## InGaZnO4 in a low-density amorphous state at 5.24 g/cm³, O atom (neighbours Zn at 1.84 Å (which has 4 O), In at 2.09 Å (5 O), In at 2.14 Å (5 O); 2.79 Å from the defect) at an O vacancy (charge +2; the missing O was bonded to 1 Ga and 3 Zn; nearest metals Zn at 1.8 Å, Ga at 2.0 Å, Zn at 2.8 Å, Zn at 2.8 Å and In at 3.5 Å)
HSE06 ΔSCF on r2SCAN geometries results
remark: not checked against measurements; a learned potential made the glass; includes a lasting rearrangement of the glass; without the cell's charged background, about 0.2 eV higher per unit of positive charge
core-level O 1s binding-energy shift (relative to its element's mean in the defect-free film): -0.30 eV